| formula | space group | case | functional | result |
|---|---|---|---|---|
| monoclinic HfO2 | - | point defect Fe_i, charge -1, spin 1/2, about C1 symmetry, nucleus: O with 3 Hf at 2.05 to 2.15 Å, 2.77 Å from the atom with the most spin | HSE06 | isotropic hyperfine parameter a for ¹⁷O -15.4 MHz; ¹⁷O dipolar hyperfine coupling T (A∥ = a_iso + 2T) -3.41 MHz; oxygen-17 quadrupole coupling constant (QCC) 1.08 MHz; quadrupolar asymmetry parameter η_Q 0.29; ∫(ρ↑ − ρ↓) dV over the atom's Voronoi cell 0.019 electrons; s contribution to the site's PAW-sphere spin magnetisation 0.002 electrons |
| quartz (SiO2) | P3221 | point defect S_O, charge +1, spin 1/2, about C1 symmetry, nucleus: O with 2 Si at 1.59 to 1.64 Å, 2.9 Å from the atom with the most spin | DD-PBE0 on HSE06 geometries | isotropic hyperfine parameter a for ¹⁷O -2.51 MHz; ¹⁷O dipolar hyperfine coupling T (A∥ = a_iso + 2T) -4.00 MHz; oxygen-17 quadrupole coupling constant (QCC) -5.43 MHz; ∫(ρ↑ − ρ↓) dV over the atom's Voronoi cell 0.021 electrons |